DFT results

GGA-PBEsol gives GaAlS3 (space group Pnma) a transverse elastic wave velocity in the polycrystal of 2.787 km s⁻¹ and a Θ_D (elastic) of 336.8 K. GGA-PBEsol predicts that an As_Al center in hcp Al (space group P63/mmc, #194) (1 in 36) has a mean density of states in a window of roughly ±0.4 eV centred on E_F of 0.424 states/eV per atom.